Calculated properties

Compound & Space group & System & Functional & Remark & Result \\
\hline
MnTe$_2$Zr$_6$ & P31m & neutral Mn on the Zr site (MnZr) (13-fold site), 27 atoms per supercell & PBE & - & mean density of states in a window of roughly ±0.4 eV centred on E$_F$ 0.871 states/eV per atom; spin polarization near the Fermi level -6.33 %; total spin moment m$_s$ of the cell 8.023 μ_B; maximum atom-resolved spin moment 3.732 μ_B \\
AlRhTh & P31m & Pt replacing Rh (PtRh) (next to 6 Al and 3 Th), 1/9 substitution & r2SCAN & - & mean density of states in a window of roughly ±0.4 eV centred on E$_F$ 0.585 states/eV per atom \\
MgSi2 & R-3m & neutral O interstitial, 48-atom cell & PBEsol & - & mean density of states in a window of roughly ±0.4 eV centred on E$_F$ 0.221 states/eV per atom \\
ordered TiGe$_{0.5}$Si$_{1.5}$ & P2 & - & PBE & - & mean density of states in a window of roughly ±0.4 eV centred on E$_F$ 0.363 states/eV per atom \\
HfSe$_2$Te$_2$Ti & P2/m & - & r2SCAN+rVV10 & - & mean density of states in a window of roughly ±0.4 eV centred on E$_F$ 0.266 states/eV per atom \\
PtTi$_3$ & Pm-3n & Hf replacing Ti (HfTi), 1/24 substitution & PBEsol & - & mean density of states in a window of roughly ±0.4 eV centred on E$_F$ 1.124 states/eV per atom \\
GeSi4C & P3m1 & neutral Si vacancy (site 2 of 4), 24-atom cell & PBE & - & mean density of states in a window of roughly ±0.4 eV centred on E$_F$ 0.168 states/eV per atom \\
ordered Zr$_{0.5}$Ti$_{0.5}$C & P4/mmm & - & PBE & - & mean density of states in a window of roughly ±0.4 eV centred on E$_F$ 0.165 states/eV per atom \\
Ge$_3$Si$_2$Sn & P3m1 & vanadium replacing Sn, 1/4 substitution & PBEsol & - & mean density of states in a window of roughly ±0.4 eV centred on E$_F$ 0.197 states/eV per atom; spin polarization near the Fermi level 40.51 %; total spin moment m$_s$ of the cell 1.352 μ_B; maximum atom-resolved spin moment 1.420 μ_B \\
CuAl5 & Cmmm & neutral Al vacancy (site 3 of 3), 36-atom cell & PBEsol & - & mean density of states in a window of roughly ±0.4 eV centred on E$_F$ 0.405 states/eV per atom \\
LiPd$_7$ & Fm-3m & Mg replacing Li (MgLi), 1/4 substitution & PBEsol & doubtful & mean density of states in a window of roughly ±0.4 eV centred on E$_F$ 1.117 states/eV per atom \\
Au$_5$Sn & R32 & Pd replacing Au (PdAu) (next to 10 Au and 2 Sn), 20% Pd-doped & PBE & - & mean density of states in a window of roughly ±0.4 eV centred on E$_F$ 0.340 states/eV per atom \\
NbC & F-43m & Ga substituting for Nb, 1 in 16 & TPSS & - & mean density of states in a window of roughly ±0.4 eV centred on E$_F$ 0.473 states/eV per atom \\
ordered Hf$_{0.2}$Ti$_{0.8}$N & Immm & - & LDA & - & mean density of states in a window of roughly ±0.4 eV centred on E$_F$ 0.402 states/eV per atom \\
Al$_2$NbRu & I-4m2 & - & PBEsol & - & mean density of states in a window of roughly ±0.4 eV centred on E$_F$ 0.523 states/eV per atom \\
CHf$_2$N & R-3m & neutral vacancy on the C sublattice (VC), 28 atoms per supercell & TPSS & - & mean density of states in a window of roughly ±0.4 eV centred on E$_F$ 0.246 states/eV per atom \\
HfZrWMo3 & R3m & - & optB88-vdW & - & mean density of states in a window of roughly ±0.4 eV centred on E$_F$ 0.565 states/eV per atom \\
C$_3$GeSi$_3$Sn & P3m1 & In replacing Ge (InGe), 1/4 substitution & PBEsol & - & mean density of states in a window of roughly ±0.4 eV centred on E$_F$ 0.206 states/eV per atom \\
AlOs$_2$Ta & Fm-3m & - & WC & - & mean density of states in a window of roughly ±0.4 eV centred on E$_F$ 0.074 states/eV per atom \\
Ag2Li4BiSb & P4/nmm & neutral Bi-on-Sb antisite, 32-atom cell & PBE+D3(BJ) & - & mean density of states in a window of roughly ±0.4 eV centred on E$_F$ 0.168 states/eV per atom \\
Zr2NbMoC4 & C2/m & - & PBE & - & mean density of states in a window of roughly ±0.4 eV centred on E$_F$ 0.358 states/eV per atom \\
IrO$_4$Ti & Cmmm & N replacing O (NO) (next to 2 Ir and 1 Ti), 3.12% N-doped & PBEsol & - & mean density of states in a window of roughly ±0.4 eV centred on E$_F$ 0.361 states/eV per atom \\
Ge$_3$Si$_7$Sn$_2$ & P3m1 & - & PBEsol & doubtful & mean density of states in a window of roughly ±0.4 eV centred on E$_F$ 0.112 states/eV per atom \\
tungsten digermanide & I4/mmm & neutral B interstitial defect (B$_{\mathrm{i}}$), 27 atoms per supercell & r2SCAN+rVV10 & - & mean density of states in a window of roughly ±0.4 eV centred on E$_F$ 0.246 states/eV per atom \\
Ta3Fe & Fm-3m & - & r2SCAN & - & mean density of states in a window of roughly ±0.4 eV centred on E$_F$ 0.747 states/eV per atom \\
In2AlNAs2 & Imm2 & - & LDA & - & mean density of states in a window of roughly ±0.4 eV centred on E$_F$ 0.092 states/eV per atom \\
CdZn$_5$ & P-6m2 & neutral vacancy on the Zn sublattice (VZn) (site 2 of 3), 24 atoms per supercell & PBE & - & mean density of states in a window of roughly ±0.4 eV centred on E$_F$ 0.292 states/eV per atom \\
MoS$_4$Ti & P-6m2 & neutral Mo on the Ti site (MoTi), 24 atoms per supercell & GFN1-xTB (tight binding) & doubtful: it relaxed to a cell whose proportions differ from the given one's by over 8% & mean density of states in a window of roughly ±0.4 eV centred on E$_F$ 0.492 states/eV per atom \\
MoSe$_4$Ti & P-6m2 & - & LDA & doubtful: the average over energy may be far from the value at the Fermi level itself, and can even change the other way & mean density of states in a window of roughly ±0.4 eV centred on E$_F$ 0.290 states/eV per atom \\
osbornite (titanium(III) nitride) & - & O replacing N (ON), 3.7% O-doped & PBE & - & mean density of states in a window of roughly ±0.4 eV centred on E$_F$ 0.423 states/eV per atom \\
Ba$_2$O$_3$Pd & Immm & F replacing O (FO) (next to 1 Pd), 1/15 substitution & PBEsol & - & mean density of states in a window of roughly ±0.4 eV centred on E$_F$ 0.149 states/eV per atom \\
ordered PtGe$_{0.25}$Si$_{0.75}$ & Pm & neutral vacancy on the Pt sublattice (VPt) (site 1 of 4), 32 atoms per supercell & r2SCAN+D3(BJ) & - & mean density of states in a window of roughly ±0.4 eV centred on E$_F$ 0.252 states/eV per atom \\